Calculated properties

rhombohedral Ti$_{4}$CN$_{3}$ [R$\bar{3}$m, no. 166], (11$\bar{2}$0) face, 6.0 Å film; DFT (LDA); calculated electronic band gap: 0.00 eV
cubic K$_{3}$RbH$_{4}$ [Pm$\bar{3}$m, no. 221]; DFT-PBE; v$_{L}$ (polycrystal): 3.934 km/s; aggregate shear-wave velocity V$_{S}$: 2.408 km/s; Debye temperature derived from elastic moduli: 272.6 K
tetragonal SnPbGe$_{2}$Se$_{4}$ [P4/mmm, no. 123]; MACE-MPA-0 (machine-learned potential); mean atomic volume: 26.0 Å³ per atom
VPtNi [C2/c], (001) surface, 10.7 Å film; PET-OMat-S (machine-learned potential); surface formation energy: 2.05 J m⁻²
trigonal GaAl$_{2}$P$_{3}$ [P3m1, no. 156], (11$\bar{2}$0) face, 5.8 Å film; DFT-PBE; electron affinity: 5.07 eV
HfZrO4 [P21/c]; DFT-PBEsol; a-axis length: 5.816 Å; b: 4.838 Å; c-axis length: 5.815 Å; ρ$_{calc}$: 7.336 g/cm^3; mean nearest-neighbour distance: 2.085 Å; conventional unit-cell parameter β: 112.6 degrees
monoclinic ZrTi$_{2}$H$_{3}$ [Pm, no. 6], vanadium substituting for Ti (site 2 of 2), 1 in 8; DFT-PBE; a-axis length: 3.820 Å; b: 4.782 Å; c-axis length: 7.301 Å; mean distance between the dopant and its 4 nearest neighbours: 1.818 Å; atomic volume change ΔΩ/Ω$_{0}$: -2.932 %
orthorhombic Y$_{2}$Sc$_{3}$N$_{5}$ [Immm, no. 71], Si substituting for N (next to 4 Sc and 2 Y), 1 in 15; DFT-PBEsol; ΔE$_{sub}$: 6.29 eV
LiGaSSe [Pmn21], (100) surface, 9.7 Å film; BLYP; IP: 5.55 eV
tetragonal SrCa$_{2}$F$_{6}$ [I4/mmm, no. 139], (100) face, 7.8 Å film; DFT-PBEsol; electron affinity: 1.01 eV
hexagonal NaBi$_{3}$ [P6$_{3}$/mmc, no. 194], (0001) face, 8.4 Å film; PBE+D3(BJ) (remark: doubtful: it includes the strain energy of another functional's geometry); surface formation energy: 0.46 J m⁻²
tetragonal In$_{3}$P$_{2}$Sb [I$\bar{4}$m2, no. 119], (100) face, 4.3 Å film; DFT (LDA); calculated electronic band gap: 0.94 eV